DFT results

PBEsol on HSE06 geometries run on monoclinic HfO2 [P21/c], C on O's site next to Sc on Hf's site, charge 0, spin 1/2, on the O site with 3 Hf at a mean 2.08 Å, about C1 symmetry, nucleus: O with 1 C at 1.39 Å, 1 Sc at 2.11 Å and 2 Hf at 2.23 to 2.73 Å, 1.39 Å from the atom with the most spin finished: isotropic ¹⁷O hyperfine coupling a = -5.74 MHz, axial ¹⁷O hyperfine coupling b (A∥ = a + 2b) = -19.2 MHz, quadrupole coupling eQVzz/h of ¹⁷O = -7.37 MHz, net spin on the atom (in its Voronoi cell) = 0.121 electrons